DFT results

Formula; Space group; Case; Theory; 1D u_rms(Mg) at 298 K (r2SCAN) [Å]
monoclinic Lu3MgZrN5; Cm; element: Mg; r2SCAN, harmonic; 0.081